First-principles data

| compound | symmetry | functional | SCPH lattice vibrational free energy at 600 K (r2SCAN-corrected machine-learned force field) [meV atom⁻¹] | SCPH anharmonicity parameter σ at T = 600 K with an interatomic potential corrected to the r2SCAN level |
|---|---|---|---|---|
| Ag4AsSe4Cl | P4/n, No. 85 | self-consistent phonons (a learned potential corrected by r2SCAN, on DFT's structure as the potential relaxed it when warm) | -223.3 | 0.44 |